* Mg3Nb6O11 (space group P-3m1), -0.75% biaxial strain in the (0001) plane: r²SCAN calculated band-gap energy 0.47 eV
* Sc2Mn4SiGeC2 (space group #38), +4.5% shear strain between [100] and [001]: CHGNet 0.3.0 (machine-learned potential) (remark: doubtful: it relaxed to a cell whose proportions differ from the given one's by over 8%) energy relative to the unstrained structure 2.834 meV/atom, shear stress component 1.659 GPa